Simulation summary

With PET-OMAD-S (machine-learned potential), we obtain for monoclinic TaNb3P4 (C2, monoclinic) an atomic volume of 15.5 Å³ per atom.
With GGA-PBEsol, we obtain for cubic AlIn3 (Pm-3m, cubic) an atomic volume of 23.6 Å³ per atom.
Calculations on Mg2ZnO3 (P-3m1) (-3% uniaxial strain along [0001], other dimensions held) with GGA-PBEsol yield an average nearest-neighbor distance of 2.086 Å, a minimum first-shell distance around O of 2.076 Å and a first-shell O bond distance (max.) of 2.116 Å.
With PET-OMat-S (machine-learned potential), we obtain for tetragonal BaHfSb2 (I4/mmm, tetragonal) an atomic volume of 32.3 Å³ per atom.